cubic CdS (space group F-43m, no. 216), substitutional C impurity at the S site (C_S) / HSE06 / shortest C–Cd bond length, q = 0 2.25 angstrom / distance of the C atom from the lattice site, charge 0 0.11 angstrom / shortest C–Cd bond length, q = -1 2.19 angstrom / distance of the C atom from the lattice site, charge -1 0.09 angstrom / shortest C–Cd bond length, q = -2 2.15 angstrom / distance of the C atom from the lattice site, charge -2 0.02 angstrom